DFT results

GaAs (gallium(III) arsenide), [110]–[001] shear strain: +2.25%
functional: r2SCANh
computed energy gap: 1.45 eV
expt.: unstrained GaAs (cubic, F-43m): band gap = 1.4 eV (298 K)

Mg₂SrH₆ [#162], -1.5% isotropic strain within the (112̄0) plane
functional: DFT-HSE06
out-of-plane strain ε_⊥ for the (112̄0) orientation: 1.099 %

ZnN6 [P21/c], +1.5% biaxial strain in the (100) plane
functional: r2SCAN+D3(BJ)
computed energy gap: 3.84 eV

wulfenite (lead(II) molybdate) [#88]
functional: DFT (LDA)
remark: doubtful: it includes the strain energy of another functional's geometry
enthalpy of formation: -2.08 eV per atom
expt.: formation enthalpy = -1051.9 kJ/mol (wulfenite, 298.15 K)